[r2SCAN+rVV10] AlTe in P6₃/mmc: electrons per atom (filled shells, Al 3p) = 1.9, electrons per atom (filled shells, Te 5s) = 1.7, band centre from the valence band top (filled shells, Te 5s) = -11.54 eV, electrons per atom (filled shells, Te 5p) = 4.3, band centre from the valence band top (filled shells, Te 5p) = -3.05 eV
[r²SCAN] TiRuAs in P-62m: electrons per atom (filled shells, As 4p) = 3.6, band centre from the Fermi level (filled shells, As 4p) = -5.07 eV
[r²SCAN] RhTi₃Te₆ in R-3: electrons per atom (filled shells, Rh 4d) = 8.4, band centre from the Fermi level (filled shells, Rh 4d) = -2.71 eV, electrons per atom (filled shells, Ti 3d) = 2.9, band centre from the Fermi level (filled shells, Ti 3d) = -2.25 eV, electrons per atom (filled shells, Te 5s) = 1.8, band centre from the Fermi level (filled shells, Te 5s) = -11.76 eV
[r²SCAN] Ca₈Mg₂Au in C2/m: electrons per atom (filled shells, Au 5d) = 9.8, band centre from the Fermi level (filled shells, Au 5d) = -4.71 eV
[r²SCAN] ScCuGe in P-62m: electrons per atom (filled shells, Ge 4p) = 3.5, band centre from the Fermi level (filled shells, Ge 4p) = -3.10 eV
[r²SCAN] SrIn5Ga in P4/mmm: electrons per atom (filled shells, In 5s) = 1.3, band centre from the Fermi level (filled shells, In 5s) = -4.90 eV, electrons per atom (filled shells, In 5p) = 1.9, band centre from the Fermi level (filled shells, In 5p) = -2.92 eV, electrons per atom (filled shells, Ga 4s) = 1.1, band centre from the Fermi level (filled shells, Ga 4s) = -6.38 eV
[r²SCAN] Sc₅Mg₂Rh₂Ga in P4/mbm: electrons per atom (filled shells, Ga 4p) = 2.8, band centre from the Fermi level (filled shells, Ga 4p) = -1.92 eV
[r2SCAN+rVV10] LaBi₂Cu₂O₄Te₂ in I4/mmm: electrons per atom (filled shells, Bi 6p) = 1.5, band centre from the Fermi level (filled shells, Bi 6p) = -4.83 eV, electrons per atom (filled shells, Cu 3d) = 9.8, band centre from the Fermi level (filled shells, Cu 3d) = -2.68 eV, electrons per atom (filled shells, O 2p) = 4.9, band centre from the Fermi level (filled shells, O 2p) = -3.68 eV
[r²SCAN] ZrTa₃C₄ in I4/mmm: electrons per atom (filled shells, Zr 4d) = 2.9, electrons per atom (filled shells, Ta 5d) = 3.6, electrons per atom (filled shells, C 2p) = 3.4, band centre from the Fermi level (filled shells, C 2p) = -4.54 eV
[r²SCAN] LaAg₃Ga in Cmcm: electrons per atom (filled shells, Ga 4s) = 1.3, band centre from the Fermi level (filled shells, Ga 4s) = -6.54 eV, electrons per atom (filled shells, Ga 4p) = 2.6, band centre from the Fermi level (filled shells, Ga 4p) = -2.25 eV
[r2SCAN+rVV10] C8H8AgF3N4O3S in P-1: electrons per atom (filled shells, N 2p) = 3.3, band centre from the valence band top (filled shells, N 2p) = -5.25 eV, electrons per atom (filled shells, H 1s) = 0.6, band centre from the valence band top (filled shells, H 1s) = -5.63 eV, electrons per atom (filled shells, S 3p) = 1.4, band centre from the valence band top (filled shells, S 3p) = -6.91 eV
[r2SCAN+U] CsPuHCl₆ in P1: electrons per atom (filled shells, Cs 5p) = 6.0, band centre from the valence band top (filled shells, Cs 5p) = -5.96 eV, electrons per atom (filled shells, Pu 6d) = 2.2, electrons per atom (filled shells, Pu 5f) = 4.8, band centre from the valence band top (filled shells, Pu 5f) = -1.47 eV, electrons per atom (filled shells, H 1s) = 0.5
[r²SCAN] Mg12Pd5Ga2 in C2/m: electrons per atom (filled shells, Pd 4d) = 9.6, band centre from the Fermi level (filled shells, Pd 4d) = -3.20 eV, electrons per atom (filled shells, Ga 4s) = 1.6, band centre from the Fermi level (filled shells, Ga 4s) = -6.47 eV, electrons per atom (filled shells, Ga 4p) = 3.5, band centre from the Fermi level (filled shells, Ga 4p) = -2.59 eV
[r2SCAN+rVV10] RbLaSiS4 in Pnma: electrons per atom (filled shells, S 3p) = 4.8, band centre from the valence band top (filled shells, S 3p) = -1.80 eV
[r²SCAN] Sm₂Pd₂Pb in P4/mbm: electrons per atom (filled shells, Pb 6p) = 2.8, band centre from the Fermi level (filled shells, Pb 6p) = -2.39 eV
[r²SCAN] ZnInF₄ in P1: electrons per atom (filled shells, Zn 3d) = 10, band centre from the valence band top (filled shells, Zn 3d) = -4.61 eV, electrons per atom (filled shells, In 5s) = 0.8, band centre from the valence band top (filled shells, In 5s) = -3.69 eV, electrons per atom (filled shells, In 5p) = 0.8, band centre from the valence band top (filled shells, In 5p) = -3.56 eV
[r2SCAN+U] Cs2KU2O7 in Cmcm: electrons per atom (filled shells, Cs 5p) = 5.9, band centre from the valence band top (filled shells, Cs 5p) = -8.05 eV, electrons per atom (filled shells, K 3p) = 6.0, band centre from the valence band top (filled shells, K 3p) = -12.91 eV, electrons per atom (filled shells, U 6d) = 1.7, band centre from the valence band top (filled shells, U 6d) = -3.86 eV
[r²SCAN] Rh4ZnGa3 in R-3m: electrons per atom (filled shells, Ga 4p) = 2.1, band centre from the Fermi level (filled shells, Ga 4p) = -4.51 eV
[r²SCAN] EuB12H12 in P31c: electrons per atom (filled shells, H 1s) = 0.9, band centre from the valence band top (filled shells, H 1s) = -6.00 eV
[r²SCAN] Ti6NiRh in I4/mmm: electrons per atom (filled shells, Ti 3d) = 2.9, band centre from the Fermi level (filled shells, Ti 3d) = -1.38 eV, electrons per atom (filled shells, Ni 3d) = 8.8, band centre from the Fermi level (filled shells, Ni 3d) = -2.28 eV, electrons per atom (filled shells, Rh 4d) = 8.3, band centre from the Fermi level (filled shells, Rh 4d) = -3.54 eV
[r²SCAN] ScTi₂Rh₃ in P4/mmm: electrons per atom (filled shells, Sc 3d) = 1.8, band centre from the Fermi level (filled shells, Sc 3d) = -2.52 eV, electrons per atom (filled shells, Ti 3d) = 2.7, band centre from the Fermi level (filled shells, Ti 3d) = -2.93 eV, electrons per atom (filled shells, Rh 4d) = 8.3, band centre from the Fermi level (filled shells, Rh 4d) = -3.39 eV
[r²SCAN] V₄CAs₂N in P-3m1: electrons per atom (filled shells, As 4p) = 3.6, band centre from the Fermi level (filled shells, As 4p) = -4.12 eV, electrons per atom (filled shells, N 2p) = 4.1, band centre from the Fermi level (filled shells, N 2p) = -6.21 eV
[r2SCAN+rVV10] SrSbS₃ in C2/m: electrons per atom (filled shells, Sb 5s) = 1.9, band centre from the valence band top (filled shells, Sb 5s) = -8.73 eV, electrons per atom (filled shells, Sb 5p) = 2.4, electrons per atom (filled shells, S 3p) = 4.8, band centre from the valence band top (filled shells, S 3p) = -3.19 eV
[r²SCAN] Sr₂As₂S₅ in Pca2₁: electrons per atom (filled shells, As 4s) = 1.7, band centre from the valence band top (filled shells, As 4s) = -10.68 eV, electrons per atom (filled shells, As 4p) = 2.8, electrons per atom (filled shells, S 3p) = 4.8, band centre from the valence band top (filled shells, S 3p) = -2.46 eV
[r2SCAN+rVV10] Ca₃SmSb₃ in Cc: electrons per atom (filled shells, Sm 5d) = 2.1, electrons per atom (filled shells, Sb 5s) = 1.7, band centre from the valence band top (filled shells, Sb 5s) = -8.88 eV, electrons per atom (filled shells, Sb 5p) = 4.6, band centre from the valence band top (filled shells, Sb 5p) = -2.01 eV
[r²SCAN] CaLaNiPd in Amm2: electrons per atom (filled shells, Pd 4d) = 9.5, band centre from the Fermi level (filled shells, Pd 4d) = -3.30 eV
[r2SCAN+U] CaLaMnSnO₆ in P1: electrons per atom (filled shells, Sn 5s) = 0.6, band centre from the valence band top (filled shells, Sn 5s) = -7.64 eV, electrons per atom (filled shells, Sn 5p) = 0.9, band centre from the valence band top (filled shells, Sn 5p) = -5.00 eV, electrons per atom (filled shells, O 2p) = 5.1, band centre from the valence band top (filled shells, O 2p) = -3.17 eV
[r²SCAN] Y₄GaAl in C2/c: electrons per atom (filled shells, Al 3p) = 2.6, band centre from the Fermi level (filled shells, Al 3p) = -1.41 eV
[r2SCAN+rVV10] Cs₂MnVS₄ in Fddd: electrons per atom (filled shells, S 3p) = 4.9, band centre from the valence band top (filled shells, S 3p) = -3.08 eV
[r²SCAN] FePt12Sn3 in P4/mmm: electrons per atom (filled shells, Fe 3d) = 6.3, band centre from the Fermi level (filled shells, Fe 3d) = -4.51 eV, electrons per atom (filled shells, Pt 5d) = 9.0, band centre from the Fermi level (filled shells, Pt 5d) = -3.51 eV, electrons per atom (filled shells, Sn 5s) = 1.4, band centre from the Fermi level (filled shells, Sn 5s) = -8.26 eV
[r²SCAN] Hf₃Ti₂As₃ in P6₃/mcm: electrons per atom (filled shells, As 4p) = 3.7, band centre from the Fermi level (filled shells, As 4p) = -4.75 eV
[r2SCAN+rVV10] UBr₂F₂ in C2/m: electrons per atom (filled shells, U 6d) = 1.4, band centre from the valence band top (filled shells, U 6d) = -4.46 eV, electrons per atom (filled shells, U 5f) = 2.7, band centre from the valence band top (filled shells, U 5f) = -0.84 eV, electrons per atom (filled shells, Br 4p) = 5.2, band centre from the valence band top (filled shells, Br 4p) = -2.35 eV